Simulation summary

Q: What does MACE-MPA-0 (machine-learned potential) give for Sr2CaPbTe4 [P2/m] (ε_[001] = +1%, uniaxial)?
A: The energy relative to the unstrained structure is 0.545 meV per atom and the tension-positive uniaxial stress is 0.490 GPa.

Task: estimate the CHGNet 0.3.0 (machine-learned potential) result for Ga5N3As2 [R3m] (+2% equibiaxial strain in (10-10), other strain components zero).
Answer: energy relative to the unstrained structure 5.801 meV per atom and direction-averaged in-plane stress σip (positive for tension) 2.588 GPa